First-principles data

r2SCAN meta-GGA run on trigonal CaCu2MgSi2 in #164 (remark: metallic, and in good metals electrons carry most of the heat) finished: ratio of bulk to shear moduli (K/G) = 1.45, longitudinal sound velocity = 6.19 km/s, shear sound velocity = 3.71 km/s, average sound speed v_avg = 4.11 km/s, Debye characteristic temperature = 475 K, minimum lattice thermal conductivity = 1.1 W/m-K
r2SCAN meta-GGA run on USnN in P4/nmm, 119Sn Mössbauer spectrum finished: Sn Mössbauer isomer shift with respect to CaSnO3 or SnO2 = 2.25 mm/s, quadrupole splitting (QS) at the Sn site = 1.40 mm/s, Vzz at the Sn nucleus = -16.9 ×10²¹ V/m², electric field gradient asymmetry η at the tin nucleus = 0.00
r2SCAN+U+rVV10 run on monoclinic Cl6Na3V in #5 finished: ΔEf = -1.83 eV per atom
r2SCAN meta-GGA run on tetragonal FeIr3 in #123 finished: Fe 3d orbital occupancy per atom = 6.5, occupied Fe 3d band center relative to the Fermi level = -3.51 eV, Ir 5d orbital occupancy per atom = 7.9, occupied Ir 5d band center relative to the Fermi level = -3.76 eV
r2SCAN meta-GGA run on tetragonal GaNi2V in #139 finished: Ga 4p orbital occupancy per atom = 2.8, occupied Ga 4p band center relative to the Fermi level = -3.94 eV
r2SCAN meta-GGA run on cubic AgGa12Y4 in #229 finished: mean atoms-in-molecules (AIM) basin volume for Y = 15.9 Å3, mean atoms-in-molecules (AIM) basin volume for Ag = 21.2 Å3, mean atoms-in-molecules (AIM) basin volume for Ga = 19.8 Å3
r2SCAN meta-GGA run on HfTaMo in Imma finished: mean atoms-in-molecules (AIM) basin volume for Hf = 15.8 Å3, mean atoms-in-molecules (AIM) basin volume for Ta = 19.8 Å3, mean atoms-in-molecules (AIM) basin volume for Mo = 21.0 Å3
r2SCAN meta-GGA run on monoclinic Er2Li3NdSe6 in #12 finished: density-of-states mass of conduction electrons = 1.2 m₀, effective DOS Nc (T = 300 K) = 3.2e+19 cm^-3, energy of the next conduction band above the lowest one = 0.43 eV, valence-band hole effective mass = 0.77 m₀, hole density-of-states effective mass = 2.1 m₀, hole effective density of states (Nv) at 300 K = 7.4e+19 cm^-3
r2SCAN meta-GGA run on orthorhombic AlMo2V in #40 finished: mean atoms-in-molecules (AIM) basin volume for V = 11.4 Å3, mean atoms-in-molecules (AIM) basin volume for Mo = 18.6 Å3, mean atoms-in-molecules (AIM) basin volume for Al = 9.9 Å3
HSE06 hybrid DFT run on Sr2Cu3O5 in Immm finished: calculated energy band gap = 2.43 eV
r2SCAN meta-GGA run on TiMnCu4Al2 in P4/mmm (remark: metallic, and in good metals electrons carry most of the heat) finished: ratio of bulk to shear moduli (K/G) = 2.31, longitudinal sound velocity = 5.80 km/s, shear sound velocity = 3.04 km/s, average sound speed v_avg = 3.40 km/s, Debye characteristic temperature = 428 K, minimum lattice thermal conductivity = 1.2 W/m-K
r2SCAN+U+rVV10 run on orthorhombic Cl2MnOSn in #63 finished: electron effective mass = 0.74 m₀
r2SCAN+U+rVV10 shifted to the HSE06 gap run on RbSrVCl6 in P312 finished: direct optical absorption onset E_onset at 1 μm⁻¹ = 4.11 eV, calculated absorption threshold measured from the band-gap energy = 1.06 eV, direct optical absorption onset E_onset at 10 μm⁻¹ = 4.79 eV, 589 nm absorption coefficient due to k-conserving transitions = 0.00 per μm, ideal solar cell efficiency for a 0.5 μm thick absorber with direct absorption only = 0.5 %
r2SCAN meta-GGA run on hexagonal CaCu2Ga in #194 finished: Cu 3d orbital occupancy per atom = 9.8, occupied Cu 3d band center relative to the Fermi level = -3.31 eV, Ga 4s orbital occupancy per atom = 1.4, occupied Ga 4s band center relative to the Fermi level = -6.82 eV, Ga 4p orbital occupancy per atom = 3.2, occupied Ga 4p band center relative to the Fermi level = -2.65 eV
r2SCAN meta-GGA run on Ni2SnGe in P-6m2 finished: optical reflectivity R at 450 nm = 48 %, optical reflectivity R at 550 nm = 59 %, optical reflectivity R at 633 nm = 55 %, optical reflectivity R at 650 nm = 55 %
r2SCAN meta-GGA run on monoclinic Ca5S6Sr in #12 finished: atomic volume = 23.9 A^3/atom
r2SCAN meta-GGA run on tetragonal Mg3Zr in #129 finished: hyperbolic bandwidth = 0.00 eV, mean ε2 over 800–2500 nm (interband only, no Drude term) = 68
r2SCAN+U run on Ca2CrHfO6 in P21/c finished: average spin moment per Cr atom including induced moments = 2 Bohr magnetons
r2SCAN+rVV10 run on monoclinic Bi2Ca4O in #11 finished: average Bader charge of Ca = 1.41 e, average Bader charge of Bi = -2.07 e, average Bader charge of O = -1.49 e
r2SCAN shifted to the HSE06 gap run on trigonal AgF6PbY in #163 finished: zero-frequency electronic refractive index = 1.58, clamped-ion dielectric permittivity ε(∞) = 2.50, refractive index n (λ = 589 nm) = 1.60, long-wavelength Δn = 0.017, birefringence value (Δn) at λ = 589 nm = 0.017, Abbe number Vd = 50
r2SCAN meta-GGA run on orthorhombic Mg2YZn10 in #69 finished: D(EF) = 0.22 per eV per atom
r2SCAN meta-GGA run on tetragonal CaY4 in #87 finished: atomic volume = 35.1 A^3/atom
r2SCAN meta-GGA run on orthorhombic Ba2P3Pd3 in #71 finished: atomic volume = 20.8 A^3/atom
r2SCAN+rVV10 run on triclinic C13H11ClF2N2O3 in #2 finished: mean atoms-in-molecules (AIM) basin volume for C = 8.4 Å3, mean atoms-in-molecules (AIM) basin volume for H = 6.3 Å3, mean atoms-in-molecules (AIM) basin volume for O = 15.4 Å3, mean atoms-in-molecules (AIM) basin volume for N = 15.6 Å3, mean atoms-in-molecules (AIM) basin volume for Cl = 29.1 Å3, mean atoms-in-molecules (AIM) basin volume for F = 14.6 Å3
r2SCAN meta-GGA run on tetragonal AlClO3Sr2 in #129 finished: ΔEf = -3.14 eV per atom
r2SCAN meta-GGA run on rhombohedral NOZr6 in #155 finished: interband contribution to ε2 at 3 eV = 14, interband contribution to ε2 at 5 eV = 7.9
r2SCAN meta-GGA run on hexagonal AlLaPdPt in #187 finished: optical reflectivity R at 450 nm = 41 %, optical reflectivity R at 550 nm = 42 %, optical reflectivity R at 633 nm = 52 %, optical reflectivity R at 650 nm = 54 %
r2SCAN meta-GGA run on cubic CdO6PuRb2 in #225 finished: Rb 4p orbital occupancy per atom = 5.9, occupied Rb 4p band center relative to the Fermi level = -8.65 eV, Cd 4d orbital occupancy per atom = 9.9, occupied Cd 4d band center relative to the Fermi level = -6.79 eV, Pu 6d orbital occupancy per atom = 1.7, occupied Pu 6d band center relative to the Fermi level = -3.20 eV
r2SCAN+rVV10 run on orthorhombic AgScSe4Sn in #74 finished: interband contribution to ε2 at 3 eV = 6.5, interband contribution to ε2 at 5 eV = 9.9
HSE06 hybrid DFT run on K4Cu3O6 in C2/m finished: calculated smallest direct gap = 0.86 eV
r2SCAN+rVV10 shifted to the HSE06 gap run on orthorhombic Rb2Sb2Ti in #72 finished: real part of the refractive index for E ∥ a at 589 nm = 2.61, real part of the refractive index for E ∥ b at 589 nm = 2.52, refractive index along the c axis at 589 nm = 4.21
r2SCAN meta-GGA run on orthorhombic P3V in #44 finished: CIELAB lightness = 76, color coordinate a* = 0.00, colour coordinate b* = -2, chroma (C*ab) = 2